formula, space group, functional, result
Cd6TiO8, Fm-3m, r2SCAN shifted to the HSE06 gap, direct absorption at 589 nm 0.0078 per μm; efficiency of an ideal solar cell 0.5 μm thick by direct absorption 6.0 %
Rb2KLuI6, Fm-3m, HSE, calculated band gap 4.37 eV
Zr3Ag2Zn, P4/mmm, r²SCAN, plasma frequency 3.21 eV; rms Fermi velocity 3.40 ×10⁵ m/s; resistivity times mean free path 17.4 ×10⁻¹⁶ Ω m²; lowest plasma frequency 2.39 eV; highest plasma frequency 3.56 eV; resistivity times mean free path along best axis 14.3 ×10⁻¹⁶ Ω m²
Sr2MgPd3Ge4, P-4m2, r²SCAN, volume 20.4 Å³ per atom
Ba6TeSe4, Cmcm, r2SCAN+rVV10, "electrons per atom (filled shells, Se 4p) 5.4; band centre from the Fermi level (filled shells, Se 4p) -3.67 eV"
EuAcS2, P4/mmm, r2SCAN+rVV10, volume 26.7 Å³ per atom
AlSbO4, Pnc2, r²SCAN, bulk modulus 222 GPa
EuCoN3, C2/m, r²SCAN, net magnetic moment 0.00 μB per atom
Cs2ZrBr5Cl, I4mm, HSE, calculated least direct gap 3.85 eV; calculated band gap with spin-orbit coupling 3.75 eV
NbFeNi2, I4/mmm, r²SCAN, reflectance (450 nm) 58 %; reflectance (550 nm) 57 %; reflectance (633 nm) 55 %; reflectance (650 nm) 55 %
BaCu(TeO3)2, C2/c, r²SCAN, formation energy -1.52 eV per atom
Y2Pt3Al, P63/mmc, r²SCAN, field gradient Vzz (Y) 1.79 ×10²¹ V/m²; field gradient's asymmetry (Y) 0.00; field gradient Vzz (Al) -0.92 ×10²¹ V/m²; field gradient's asymmetry (Al) 0.00; quadrupole coupling size (Al) 3.28 MHz; highest NQR line (Al) 0.984 MHz
Sr3AgPtO6, R-3c, r²SCAN, "electrons per atom (filled shells, Ag 4d) 9.7; band centre from the Fermi level (filled shells, Ag 4d) -2.88 eV; electrons per atom (filled shells, Pt 5d) 7.5; band centre from the Fermi level (filled shells, Pt 5d) -4.33 eV; electrons per atom (filled shells, O 2p) 5.1; band centre from the Fermi level (filled shells, O 2p) -2.79 eV"
Y6C2OSe3, C2/m, r²SCAN, calculated band gap 0.00 eV
NiFeSe4, C2/m, r2SCAN+rVV10, mean Bader charge (Ni) 0.49 e; mean Bader charge (Fe) 0.80 e; mean Bader charge (Se) -0.32 e
Ba2Pd6GeSb, C2/m, r²SCAN, field gradient Vzz (Ba) 4.66 ×10²¹ V/m²; field gradient's asymmetry (Ba) 0.59; quadrupole coupling size (Ba) 26.6 MHz; highest NQR line (Ba) 14.0 MHz; field gradient Vzz (Ge) -11.8 ×10²¹ V/m²; field gradient's asymmetry (Ge) 0.38